DFT results

[B3LYP-D4/C-PCM] first transition state in the aqueous cleavage of the Si-N bond of Si(OH)2-NH in the ring Si(OH)2NH(SiH2NH)3 (a cluster model of silicon nitride) by H3PO4, 3 further explicit waters, etchant at 1 mol/L, associative path; at this point: Si-O forms: interatomic distance r(Si-N) for the bond to the departing group = 1.876 Å, imaginary frequency magnitude = 85 cm^-1, d(Si–O) of the forming bond = 2.468 Å, ∠(forming bond, bond to LG) = 174 °
[CCSD(T)//ωB97X-D3(BJ)] gas-phase VOF3 fragmenting into VOF2 and atomic fluorine (remark: not checked against measurements; some of this molecule's thresholds have a large triples correction): energy required to break the bond at T = 0 K = 5.10 eV
[r2SCAN + T-matrix and Boltzmann transport] zinc-blende InP (F-43m), Re on In's site, neutral (remark: this method missed its lab check): 300 K lattice thermal conductivity at a defect density of 1E17 cm-3 = 64.1 W/m-K, 300 K lattice thermal conductivity at a defect density of 1E18 cm-3 = 63.3 W/m-K, κ_lat(300 K) at a defect concentration of 1×10¹⁹ cm⁻³ = 56.8 W/m-K, phononic thermal conductivity at 300 K with 1 × 10²⁰ defects per cubic centimeter = 34.3 W/m-K, lattice thermal conductivity at 300 K for a defect concentration of 1 × 10²¹ cm⁻³ = 15.2 W/m-K
[HSE06 on r2SCAN geometries] amorphous In-Zn-O with In:Zn = 1:2, Zn atom (bonded to 3 O; to 4 O without the defect; 1.67 Å from the defect) at an O vacancy (charge 0; the missing O was bonded to 2 In and 2 Zn; nearest metals Zn at 1.7 Å, In at 1.8 Å, In at 2.1 Å, Zn at 2.9 Å and Zn at 3.5 Å) (remark: such values missed their lab check; a learned potential made the glass; it may ionize in a larger cell): ⁶⁷Zn NQCC (C_Q) = 13.5 MHz
[rev-vdW-DF2//r2SCAN+rVV10] a-Si3N4 with an areal density of 4.3 per nm² for NH2 and 4.3 per nm² for NH, reaction Mo(MeCp)(CO)2(NO) → Mo(MeCp)(CO)(NO)* + CO (Mo(MeCp)(CO)2(NO) = dicarbonyl(methylcyclopentadienyl)(nitrosyl)molybdenum) at a full inhibitor layer of acetylacetone (enol) (bound by Hacac + NH2* → C5H7O2* + NH3; 3.4 per nm²), supercell area of 1.16 nm² (remark: not checked against measurements; from a constrained structure, not a true saddle; its edge-sharing tetrahedra may be unusually reactive; one patch of a glass that a learned potential made; the slab has a lower form): transition-state energy relative to the separated reactants = 4.31 eV, surface reaction barrier starting from the adsorbed state = 4.87 eV, ΔE_TS, inhibited minus uninhibited surface, each at its best site = 3.78 eV
[scalar-relativistic r2SCAN] isolated neutral P–Ar diatomic system, lowest-lying state found, classical elastic scattering, repulsive part of the interaction, Ar initially at rest, vs. P lab kinetic energy (remark: not checked against measurements): nuclear stopping power per unit atomic number density at 178 eV = 294 eV Å², nuclear stopping power per unit atomic number density at 533 eV = 487 eV Å², nuclear stopping power per unit atomic number density at 1775 eV = 696 eV Å², nuclear stopping power per unit atomic number density at 5326 eV = 891 eV Å²
[rev-vdW-DF2] MoHCp2 adsorbed on Mo(111) (remark: some starts fell apart, so it may be short-lived): Bader net charge Q_ads = -1.17 e, work-function difference between the surface with and without the adsorbate, one adsorbate per 1.55 nm² = -0.51 eV, highest harmonic wavenumber of the adsorbate = 3178 cm^-1
[HSE06 on r2SCAN+rVV10 geometries] a 4-layer stack of MoS2 in AbA CaC AcA CbC stacking, sites lettered from the bottom, anions in capitals (remark: not checked against measurements): layer 1 character of the conduction-band minimum (bottom layer = 1) = 0.00 %, layer 2 character of the conduction-band minimum (bottom layer = 1) = 50 %, layer 3 character of the conduction-band minimum (bottom layer = 1) = 50 %, layer 4 character of the conduction-band minimum (bottom layer = 1) = 0.00 %